DFT results

| compound | symmetry | system | method | remark | result |
|---|---|---|---|---|---|
| diamond-cubic Ge | Fd-3m | Cu on Ge's site, at the measured lattice, charge -1, spin 1, about C3v symmetry, nucleus: Ge with 4 Ge at 2.44 to 2.45 Å, 3.96 Å from the atom with the most spin, mean of 3 alike | HSE06 | the ground state is unsure; probably depends on the cell's size; sensitive to the k-mesh | Voronoi spin population of the atom 0.018 electrons; PAW-sphere s spin population of the atom 0.001 electrons; PAW-sphere p spin population of the atom 0.011 electrons |
| 4H-carborundum | P63mc, no. 186 | Rh at an interstitial site (Rh(i)), 4H polytype, charge +2, spin 1/2, about Cs symmetry, nucleus: Si with 4 C at 1.87 to 1.90 Å, 4.02 Å from the atom with the most spin, mean of 2 alike | PBEsol on HSE06 geometries | - | Voronoi spin population of the atom 0.007 electrons |
| monoclinic hafnium(IV) oxide | - | F–Ba defect pair (F(i)–Ba(Hf)), charge 0, spin 1/2, about C1 symmetry, nucleus: F with 3 Hf at 2.17 to 2.66 Å, 2 O at 2.27 to 2.37 Å and 1 Ba at 2.40 Å, part of the defect, 3.02 Å from the atom with the most spin | HSE06 | a lower, rearranged state exists | Voronoi spin population of the atom 0.001 electrons |
| elemental silicon | - | Te–Se defect pair (Te(Si)–Se(Si)), charge +1, spin 1/2, about C3v symmetry, nucleus: Si with 3 Si at 2.33 to 2.34 Å and 1 Se at 2.41 Å, with the most spin, mean of 3 alike | DD-PBE0 on HSE06 geometries | probably depends on the cell's size; sensitive to the k-mesh | Voronoi spin population of the atom 0.091 electrons |
| gallium mononitride | - | Pt at an interstitial site (Pt(i)), charge +3, spin 1/2, about C1 symmetry, nucleus: N with 4 Ga at 1.96 to 2.03 Å and 1 Pt at 2.39 Å, 2.39 Å from the atom with the most spin | r2SCAN on HSE06 geometries | this charge is never the stable one | Voronoi spin population of the atom 0.219 electrons |
| α-Al2O3 | R-3c | Ag on Al's site, charge -1, spin 1/2, about C1 symmetry, nucleus: Ag with 6 O at 2.02 to 2.31 Å, part of the defect and with the most spin | PBEsol on HSE06 geometries | - | Voronoi spin population of the atom 0.460 electrons |
| baddeleyite (zirconium(IV) oxide) | - | Ni incorporated on the Zr sublattice (Ni(Zr)), charge -2, spin 1, about C1 symmetry, nucleus: Zr with 7 O at 1.97 to 2.33 Å, 3.8 Å from the atom with the most spin | r2SCAN on HSE06 geometries | - | Voronoi spin population of the atom 0.006 electrons |
| α-quartz SiO2 | P3221 | Tc on Si's site, charge +1, spin 1, about C2 symmetry, nucleus: Tc with 4 O at 1.80 Å, part of the defect and with the most spin | DD-PBE0 on HSE06 geometries | - | Voronoi spin population of the atom 1.431 electrons |
| hexagonal lanthanum sesquioxide | - | Ge–F defect pair (Ge(La)–F(O)), charge -1, spin 1/2, on the O site with 4 La at a mean 2.39 Å, about C1 symmetry, nucleus: La with 7 O at 2.35 to 2.81 Å, 3.9 Å from the atom with the most spin | DD-PBE0 on HSE06 geometries | this charge is never the stable one | Voronoi spin population of the atom 0.005 electrons |
| gallium monophosphide | - | Hf incorporated on the Ga sublattice (Hf(Ga)), charge -1, spin 1, about C3v symmetry, nucleus: Hf with 4 P at 2.48 to 2.49 Å, part of the defect and with the most spin | DD-PBE0 on HSE06 geometries | - | Voronoi spin population of the atom 0.849 electrons |
| monoclinic gallium sesquioxide | - | Li–Fe defect pair (Li(Ga)–Fe(Ga)), charge -2, spin 5/2, on the Ga site with 6 O at a mean 2.00 Å and the Ga site with 6 O at a mean 2.00 Å, about C1 symmetry, nucleus: Fe with 6 O at 1.86 to 2.24 Å, part of the defect and with the most spin | HSE06 | - | Voronoi spin population of the atom 4.277 electrons; PAW-sphere s spin population of the atom 0.012 electrons; PAW-sphere p spin population of the atom 0.026 electrons; N_d↑ − N_d↓ in the atom's PAW sphere 4.201 electrons |
| zircon-type hafnium(IV) silicate | - | Y–Al defect pair (Y(Hf)–Al(Si)), charge -1, spin 1/2, about Cs symmetry, nucleus: Si with 4 O at 1.62 to 1.63 Å, 3.49 Å from the atom with the most spin, mean of 2 alike | PBEsol on HSE06 geometries | - | Voronoi spin population of the atom 0.000 electrons |
| zinc-blende Si0.5Ge0.5 | F-43m, no. 216 | Re incorporated on the Si sublattice (Re(Si)), an ordered alloy, charge 0, spin 1/2, about D2d symmetry, nucleus: Re with 4 Ge at 2.42 to 2.43 Å, part of the defect and with the most spin | r2SCAN on HSE06 geometries | - | Voronoi spin population of the atom 0.879 electrons |
| wurtzite ZnO | P63mc | Ag on Zn's site next to Sn on Zn's site, charge +2, spin 1/2, about C1 symmetry, nucleus: Ag with 4 O at 2.03 to 2.51 Å, part of the defect and with the most spin | r2SCAN on HSE06 geometries | - | Voronoi spin population of the atom 0.352 electrons |
| aluminium nitride | - | Ti–C defect pair (Ti(Al)–C(N)), charge -1, spin 1/2, about Cs symmetry, nucleus: Ti with 1 C at 1.93 Å and 3 N at 2.02 to 2.10 Å, part of the defect and with the most spin | HSE06 | - | Voronoi spin population of the atom 0.856 electrons; PAW-sphere s spin population of the atom 0.006 electrons; PAW-sphere p spin population of the atom 0.008 electrons; N_d↑ − N_d↓ in the atom's PAW sphere 0.798 electrons |
| ordered Hf0.5Zr0.5O2 | Pc, no. 7 | W–Al defect pair (W(Hf)–Al(Hf)), polar orthorhombic phase, Hf and Zr in alternate (001) planes, charge 0, spin 1/2, about C1 symmetry, nucleus: W with 7 O at 1.89 to 2.29 Å, part of the defect and with the most spin | HSE06 | - | Voronoi spin population of the atom 0.755 electrons; PAW-sphere s spin population of the atom 0.041 electrons; PAW-sphere p spin population of the atom 0.003 electrons; N_d↑ − N_d↓ in the atom's PAW sphere 0.737 electrons |
| tetragonal rutile tin(IV) oxide | - | Zn–N defect pair (Zn(Sn)–N(O)), charge 0, spin 1/2, about C1 symmetry, nucleus: Sn with 5 O at 2.02 to 2.11 Å and 1 N at 2.16 Å, 2.16 Å from the atom with the most spin | HSE06 | - | Voronoi spin population of the atom -0.004 electrons; PAW-sphere s spin population of the atom -0.006 electrons; PAW-sphere p spin population of the atom -0.007 electrons; N_d↑ − N_d↓ in the atom's PAW sphere 0.002 electrons; f-electron spin density integrated over the atomic PAW sphere 0.002 electrons |